Q: What does r²SCAN give for gamma-GaSe?
A: The hole effective mass m<sub>h</sub>* harmonically averaged over directions is 0.317 m0.
Measurements on GaSe (phase not stated) find a hole mass of 0.5 m_e (density-of-states, approximate value, p-type, Hall constant).